HfZr$_3$O$_8$ (C2/c, monoclinic) was studied in GGA-PBE, where its effective mass of electrons equals 0.88 m0.